With HSE06, we obtain for SrAl4O7 (C2/c) a calculated widest DOS gap near the Fermi level EF of 5.545 eV and a calculated occupied-unoccupied gap of 5.545 eV. Measurements on SrAl4O7 (C2/c) find an optical gap of 5.11 eV (powder, doped with 15% Dy3+, combustion synthesis, UV absorption). Calculations on the (100) surface plane of tetragonal Y4SiGeS2 (I-4m2, #119) (t_film = 14.1 Å) with r²SCAN yield a surface formation energy of 0.79 J/m². With GGA-PBEsol, we obtain for the (100) surface plane of orthorhombic Cu2GeSTe2 (Imm2, #44) (t_film = 4.2 Å) an ionization potential (IP) of 4.71 eV. Calculations on a two-dimensional (2D) nanosheet of monoclinic Zn2CdSe3 (P2_1/m, #11) (2 layers thick) with HSE06+D3 yield a calculated lowest direct bandgap of 2.816 eV. With r²SCAN, we obtain for Ca_Mg in monoclinic Zn2MgTe3 (P2_1, #4) (1 of 4 replaced) a unit-cell parameter a of 6.316 Å, a b of 6.280 Å, a c lattice constant of 9.898 Å, an average of the 4 shortest interatomic distances from the doping site of 2.977 Å and an atomic volume change ΔΩ/Ω0 of 2.514 %. Calculations on the (110) surface plane of tetragonal GaCu4Y5 (P4/mmm, #123) (t_film = 9.7 Å) with GGA-PBEsol yield a surface formation energy of 1.19 J/m². Calculations on the (110) surface plane of tetragonal CrMo4Ta3 (P4/mmm, #123) (t_film = 6.7 Å) with GGA-PBEsol yield a calculated bandgap energy of 0.00 eV. Calculations on the (001) surface plane of orthorhombic Au2Nb (Cmcm, #63) (t_film = 7.2 Å) with SOGGA yield a workfunction of 4.93 eV. With AM05, we obtain for Hf_Ag in cubic silver tetracyanoborate (AgBC4N4) (P-43m, #215) (1 of 4 replaced) a calculated widest DOS gap near the Fermi level EF of 2.683 eV and a calculated occupied-unoccupied gap of 0.000 eV. With r²SCAN, we obtain for trigonal Ga3Au4Sb3 (P3m1, #156) a unit-cell parameter a of 4.416 Å and a c lattice constant of 13.10 Å. With GGA-PBEsol, we obtain for Mn substituting for Ni in VRuNiGa (I-4m2) (1 in 8) (remark: doubtful: the reference from which the result counts may be unsound) a substitution energy E_sub of 0.15 eV. With r²SCAN, we obtain for Cl_O (site 1 of 2) in rhombohedral BiCd2AcO6 (R3, #146) (1 of 18 replaced) (remark: doubtful: the moment doesn't fit the electron count, so bands are partly filled on this k-mesh) a total spin magnetic moment of the cell of 0.875 μB and a maximum local spin moment of 0.192 μB. With r2SCAN+rVV10, we obtain for neutral V_Mg in cubic Ni4HfMg (F-43m, #216) (24-atom supercell, elemental reference states) a formation energy of 1.75 eV. With LDA, we obtain for a neutral Mg-on-In antisite (next to 12 In) in MgIn7 (Fm-3m) (32-atom cell, Mg-rich) (remark: doubtful: it includes the strain energy of another functional's geometry) a formation energy of -0.30 eV. Calculations on CaIrB (C2/m) with GAM yield a D(E) averaged from about 0.4 eV below to about 0.4 eV above EF of 0.285 states/eV per atom. Calculations on triclinic Al4Mg4CaSrN8 (P1, #1) with GGA-PBEsol yield an effective mass of electrons of 0.28 m_0. Calculations on the (110) surface plane of cubic Zn2AgSc (F-43m, #216) (t_film = 4.5 Å) with HSE03 yield a calculated bandgap energy of 0.00 eV. Calculations on Zr_Ta in hexagonal GaCrTaC (P-6m2, #187) (1 of 8 replaced) with GGA-PBEsol yield a D(E) averaged from about 0.4 eV below to about 0.4 eV above EF of 0.650 states/eV per atom, a spin polarisation of the electronic states near the Fermi level of 0.76 %, a total spin magnetic moment of the cell of 0.249 μB and a maximum local spin moment of 0.094 μB. Calculations on tetragonal Zn8Pd (I4/mmm, #139) with r²SCAN yield a unit-cell parameter a of 8.160 Å and a c lattice constant of 3.755 Å. With vdW-DF2, we obtain for a slab model of the (100) surface of Al2Ba3GeSi (thickness ≈ 11 Å, indices referred to the ordered cell, Zn substituted for the outermost Al) (remark: doubtful) a workfunction of 2.04 eV. Calculations on the (110) surface plane of cubic IrFeTi2 (Fm-3m, #225) (t_film = 6.4 Å) with r2SCAN+SOC (remark: doubtful: it includes the strain energy of another functional's geometry) yield a surface formation energy of 2.34 J/m². With GGA-PBEsol, we obtain for the (110) surface of TiFe2In (P4/mmm) (6.4 Å film) (remark: doubtful) a mean nearest-neighbour (NN) spacing of 2.514 Å, a distance between the top and bottom atomic planes of the slab of 4.967 Å and a shortest interatomic distance d_min of 2.405 Å. Calculations on Pb_Si in trigonal CuPt2SrSi2 (P-3m1, #164) (1 of 8 replaced) with SOGGA (remark: doubtful: it includes the strain energy of another functional's geometry) yield a substitution energy E_sub of 1.63 eV. Calculations on a slab model of the (110) surface of FeLiCs2Cl6 (roughly 14 angstroms thick) with HISS (remark: not the ground state) yield a calculated bandgap energy of 3.41 eV.